According to GW (G0W0@r²SCAN), β-ITe has a calculated band gap E$_{g}$ of 1.40 eV. Experimentally, it has a band gap of 0.78 eV (β, single crystal, thermal gap from conductivity, electrical conductivity vs temperature).

At the r²SCAN+rVV10 level, C$_{15}$H$_{13}$BrN$_{2}$ (P-1, triclinic) shows an electron effective mass m$_{n}$* (density of states) of 4.4 m_0, an effective conduction band density of states (300 K) of 2.3e+20 cm⁻³, a CB1–CB2 separation of 0.02 eV, an effective mass (holes) of 27 m_0, a density-of-states mass m$_{d}$* for holes of 14 m_0 and an effective valence band density of states (300 K) of 1.3e+21 cm⁻³.